With mTASK, we obtain for ordered Mg0.8Zn0.2Se (space group R3m) an electron effective mass m* of 0.27 m₀. With PBEsol, we obtain for K3AlF6 (space group I4/mmm) an electron effective mass m* of 0.58 m₀. With PBEsol, we obtain for Föppl-structure LiO (under biaxial strain of -1.5% in the (10-10) plane) (remark: doubtful: two programs disagree under PBEsol) an electron effective mass m* of 0.96 m₀. Calculations on NaSrHgBi (space group F-43m) with mTASK yield an electron effective mass m* of 0.25 m₀. With mTASK, we obtain for cubic AgTaO3 (fixed KTaO3 cell) an electron effective mass m* of 0.45 m₀. With r²SCAN, we obtain for ordered Zn0.5Cd0.5Se2 (space group P2_1/c) (+6.75% shear, axes [001] and [010]) (remark: doubtful) an electron effective mass m* of 0.53 m₀. With LDA, we obtain for SO2 (space group Aea2) an electron effective mass m* of 2.52 m₀. With TM, we obtain for wolframite-type ScTaO4 (space group P2/c) (-1.2% uniaxial strain along [010]) (remark: doubtful) an electron effective mass m* of 2.31 m₀.